r2SCAN meta-GGA run on Cs2 F6 Na1 Tl1 in Fm-3m finished: theoretical density = 5.55 g/cc, cohesive energy Ec = 3.67 eV atom⁻¹
r²SCAN+rVV10 run on Mn1 S5 Th2 in C2/c finished: theoretical density = 6.46 g/cc, ΔE vs. competing phases = 1 meV/atom, cohesive energy Ec = 5.96 eV atom⁻¹
r²SCAN+rVV10 run on In6 Mg1 Pr1 in Fm-3m finished: theoretical density = 7.00 g/cc, ΔE vs. competing phases = 53 meV/atom, DOS at EF = 0.45 per eV per atom
DFT (PBE) run on Ta2Os in I4/mmm finished: theoretical density = 18.14 g/cc, cohesive energy Ec = 8.51 eV atom⁻¹, DOS at EF = 0.70 per eV per atom
DFT (PBE) run on As1 Ba1 Cs1 S4 in P21/m finished: theoretical density = 3.35 g/cc, ΔE vs. competing phases = -55 meV/atom, cohesive energy Ec = 3.62 eV atom⁻¹
r2SCAN meta-GGA run on Ag1 Pd3 Sn8 in Pm-3m finished: theoretical density = 8.16 g/cc, ΔE vs. competing phases = 36 meV/atom, cohesive energy Ec = 3.65 eV atom⁻¹, DOS at EF = 0.38 per eV per atom
r2SCAN meta-GGA run on B1 H6 In1 Rb2 in P21/m finished: theoretical density = 2.67 g/cc, ΔE vs. competing phases = 31 meV/atom, cohesive energy Ec = 2.75 eV atom⁻¹
r2SCAN meta-GGA run on Mg2C3 (magnesium sesquicarbide) in Pnnm finished: theoretical density = 2.24 g/cc, ΔE vs. competing phases = 59 meV/atom, cohesive energy Ec = 5.19 eV atom⁻¹; vs experiment: density 2.204 g/cm³ (X-ray)
r²SCAN+rVV10 run on PdBr2 (palladium(II) bromide) in Pnnm finished: theoretical density = 5.59 g/cc, ΔE vs. competing phases = 30 meV/atom, cohesive energy Ec = 2.84 eV atom⁻¹; vs experiment: PdBr2 (P21/c): cohesive energy 2.47 eV per atom (heats of formation); PdBr2 (amorphous): density 5.173 g/cm³ (288 K)
r2SCAN meta-GGA run on Fe4 Si2 Y1 in Pnnm finished: theoretical density = 6.14 g/cc, ΔE vs. competing phases = 31 meV/atom, cohesive energy Ec = 4.98 eV atom⁻¹, DOS at EF = 0.42 per eV per atom
r²SCAN+rVV10 run on CsBeVO4 in P63 finished: theoretical density = 3.85 g/cc, ΔE vs. competing phases = 20 meV/atom, cohesive energy Ec = 5.71 eV atom⁻¹
r2SCAN meta-GGA run on Heusler Ni2NbGa in Fm-3m finished: theoretical density = 8.90 g/cc, ΔE vs. competing phases = 40 meV/atom, cohesive energy Ec = 5.00 eV atom⁻¹, DOS at EF = 0.52 per eV per atom
r2SCAN meta-GGA run on rock-salt ScSb in Fm-3m, no spin finished: theoretical density = 5.44 g/cc, cohesive energy Ec = 4.41 eV atom⁻¹, DOS at EF = 0.14 per eV per atom; vs experiment: ScSb (Fm-3m): cohesive energy 774 kJ/mol (heats of formation)
r²SCAN+rVV10 run on Be1 Cs2 O4 Si1 in Cmc21 finished: theoretical density = 4.65 g/cc, ΔE vs. competing phases = 5 meV/atom, cohesive energy Ec = 5.37 eV atom⁻¹
DFT (PBE) run on Mn2 O5 Sr2 in Pbam finished: theoretical density = 5.31 g/cc, ΔE vs. competing phases = -27 meV/atom, cohesive energy Ec = 5.23 eV atom⁻¹
r²SCAN+D4 run on (NS2Cl4)2(SO4) in C2 finished: theoretical density = 2.22 g/cc, ΔE vs. competing phases = 249 meV/atom
DFT (PBE) run on MgC2 (magnesium acetylide) in P42/mnm finished: theoretical density = 2.07 g/cc, ΔE vs. competing phases = 424 meV/atom, cohesive energy Ec = 5.32 eV atom⁻¹; vs experiment: density 2.1 g/cm³ (tetragonal)
r²SCAN+rVV10 run on H6 I1 Na1 O7 in R3 finished: theoretical density = 3.34 g/cc, cohesive energy Ec = 3.41 eV atom⁻¹; vs experiment: density 3.22 g/cm³
r²SCAN+rVV10 run on (H3O)2NaAl3F12 in Pmna finished: theoretical density = 2.49 g/cc, ΔE vs. competing phases = 29 meV/atom, cohesive energy Ec = 4.53 eV atom⁻¹
r2SCAN meta-GGA run on K1 O6 Ru1 W1 in Pmmm finished: theoretical density = 6.19 g/cc, cohesive energy Ec = 5.36 eV atom⁻¹
r²SCAN+rVV10 run on zircon-type YAsO4 in I41/amd finished: theoretical density = 4.85 g/cc, ΔE vs. competing phases = 9 meV/atom, cohesive energy Ec = 5.81 eV atom⁻¹; vs experiment: density 4.866 g/cm³ (chernovite, single crystal, calculated from X-ray cell)
DFT (PBE) run on Cu2 Sc2 Si3 Zr1 in Cmcm finished: theoretical density = 4.94 g/cc, ΔE vs. competing phases = 44 meV/atom, cohesive energy Ec = 5.09 eV atom⁻¹, DOS at EF = 0.38 per eV per atom
r²SCAN+rVV10 run on Ba4 Fe2 I5 S4 in I4/m finished: theoretical density = 4.86 g/cc, ΔE vs. competing phases = -50 meV/atom, cohesive energy Ec = 4.34 eV atom⁻¹
r2SCAN meta-GGA run on Ac1 Cu1 S2 in Cmc21 finished: theoretical density = 6.64 g/cc, ΔE vs. competing phases = 14 meV/atom, cohesive energy Ec = 5.03 eV atom⁻¹